Compound	Space group	System	Functional	Remark	Result
SiGe (F-43m) with Bi replacing 0.926% of the Ge atoms (2.2×10²⁰ cm⁻³)	-	ordered alloy supercell, periodic charge-neutral doping, pristine r2SCAN lattice constants, SOC not included	LAK on r2SCAN geometries	not checked against measurements	Fermi energy referenced to the CBM (RBA, dopant-free host, same electron density) 0.103 eV; density of states at the Fermi energy for a rigid-band model of the pristine host with equal electron density 3.3e+21 per eV per cm³
H-covered Si(111) with one adatom bound to each topmost Si	-	etch step (*Si)3Si• + SF4(g) → (*Si)3SiF + SF3(g) (the dangling bond taking F from SF4), A_cell = 1.15 nm²	HSE06-D3(BJ)//r2SCAN+rVV10 with a CCSD(T) cluster correction	this method missed its lab check on barriers; semilocal DFT tends to lower or remove radicals' barriers	energy barrier from the adsorbed reactants to the transition state 0.59 eV; transition state energy ETS referenced to the free reactants 0.36 eV; overall Ea (max. rise from any state to a later one, incl. desorption) 0.59 eV
rock salt-type AlN:Li,V (16.7% Li, 16.7% V, relative to all cations)	-	cell and ions relaxed to zero stress, single Al32Li8V8N48 SQS cell	r2SCAN+rVV10	-	mean Al charge state from Bader partitioning, positive for electron loss 2.54 e; mean V charge state from Bader partitioning, positive for electron loss 2.02 e; mean Li charge state from Bader partitioning, positive for electron loss 0.88 e; mean N charge state from Bader partitioning, positive for electron loss -2.17 e
elementary step CH3C(CH3)OH* + * → CH3C(CH3)O* + H* on Mo(110)	-	-	RPBE//rev-vdW-DF2	-	barrier height from the adsorbed reactant to the transition state 0.63 eV
CH2NH2* → CHNH2* + H* step on the Si-terminated RhSi(011) slab (MnP prototype, axes b < a < c)	-	-	RPBE//rev-vdW-DF2	-	barrier height from the adsorbed reactant to the transition state 0.79 eV
gas-phase electron-impact dissociative ionization e + Pt(OAc)2 → Pt(OAc)⁺ + OAc + 2e	-	-	r2SCAN-D4//ωB97X-D3(BJ)	not checked against measurements	0 K thermochemical threshold energy 12.69 eV
TS of the ligand exchange SiH2I2(g) + Zn(C2H5)2(g) → SiH2ICH2CH3(g) + Zn(C2H5)I(g)	-	singlet PES	ωB97X-D3(BJ)	-	interatomic distance R(Si-I) of the cleaving bond 2.50 Å; breaking-bond Si-I MBO 0.95; interatomic distance R(Zn-C) of the cleaving bond 2.10 Å; breaking-bond Zn-C MBO 0.58; incipient Si–C bond distance 2.39 Å; Mayer bond order (MBO) of the Si–C bond being formed 0.44
periclase (magnesium monoxide)	-	Mg-site Ge (Ge(Mg)), defect charge +2, carrier-phonon scattering not included	HSE06 (partly with r2SCAN force constants) + T-matrix and Boltzmann transport	the same calculation in r2SCAN missed its lab check on dopants that give free carriers; the defect's scattering is probably a little low	concentration of defects at which the phonon thermal conductivity at 300 K falls by 10% 3.7e+19 cm⁻³; concentration of defects at which the phonon thermal conductivity at 300 K falls by 50% 5.6e+20 cm⁻³
reaction AlH(Me-amd)* → Al(Me-amd)* + H* on Ir(111)	-	Me-amd: N,N'-dimethylacetamidinate	harmonic transition-state theory on rev-vdW-DF2	this method missed its lab check on barriers; a bond is so stretched that an adsorbate may be little more than its pieces	log10(k1/s⁻¹), forward step, T = 200 °C 11.9; log10(k1/s⁻¹), forward step, T = 300 °C 12.1; log10(k1/s⁻¹), forward step, T = 400 °C 12.3
amorphous InGaZnO4 of low density (4.75 g/cm³)	-	O atom (neighbours Ga at 1.96 Å (which has 4 O), In at 2.19 Å (5 O), In at 2.21 Å (5 O), In at 2.25 Å (5 O); 2.71 Å from the defect) at an O vacancy (charge +2; the missing O was bonded to 2 In, 1 Ga and 1 Zn; nearest metals Ga at 2.1 Å, In at 2.2 Å, In at 2.7 Å, Zn at 2.9 Å and Ga at 3.1 Å)	LAK ΔSCF on r2SCAN geometries	not checked against measurements; a learned potential made the glass; includes a lasting rearrangement of the glass; without the cell's charged background, about 0.2 eV higher per unit of positive charge	oxygen 1s core-level binding energy minus its mean value in the film without defects 1.17 eV
vanadium trialuminide	I4/mmm, #139	Al antisite on the vanadium site (Al(V)), D0₂₂ phase	r2SCAN + dilute-defect thermodynamics with r2SCAN vibrations	not checked against measurements; uses lower magnetic states in which it wasn't relaxed	log₁₀ of the thermal-equilibrium defect concentration per lattice site at 400 °C at exact stoichiometry -14.1; log₁₀ of the thermal-equilibrium defect concentration per lattice site at 400 °C for an 0.2 at.% Al excess -4.6; log₁₀ of the thermal-equilibrium defect concentration per lattice site at 400 °C for an 0.2 at.% V excess -21.2
the reaction SiF* → F* + Si* on Ni-terminated δ-Ni2Si(100) (axes b < a < c)	-	-	rev-vdW-DF2	not checked against measurements; the surface itself rearranges	surface reaction energy ΔE, each adsorbate in its own cell 0.49 eV
gas-phase reaction Zr(CH3)2Cp2 → Zr(CH3)2Cp + Cp	-	-	RPBE//PBE0-D3(BJ)	not checked against measurements	reaction enthalpy at 298 K 336.2 kJ mol⁻¹
Co(0001) slab with a NH adsorbate layer	-	slab cell with a surface area of 0.85 nm²	rev-vdW-DF2	lies above a mixture of thinner and denser layers in rev-vdW-DF2	WF at 10.6 per nm² 2.70 eV; mean net charge per adsorbate from Bader analysis, coverage 10.6 per nm² -0.65 e
gold	Fm-3m, #225	unsupported (110) film with a thickness of 1.75 nm, made, d = 12 ML, current parallel to [1-10], T = 300 K	PBEsol + non-self-consistent spin-orbit coupling on rescaled r2SCAN geometries	not checked against measurements	ballistic conductance per unit width at E − EF = -0.2 eV 20.0 G₀/nm; ballistic conductance per unit width at E − EF = -0.1 eV 21.0 G₀/nm; ballistic conductance per unit width at E − EF = +0.1 eV 21.2 G₀/nm; ballistic conductance per unit width at E − EF = +0.2 eV 20.9 G₀/nm
W/GaSe monolayer with one upper-face Se monovacancy (one W atom, no substrate)	-	deposited from above, final relaxed position, 63 atoms in the periodic sheet	HSE06+rVV10 on r2SCAN+rVV10 geometries	-	highest occupied level relative to vacuum on the atom side -5.80 eV; bottom empty electronic level, measured from the vacuum level on the side where the atom sits -4.29 eV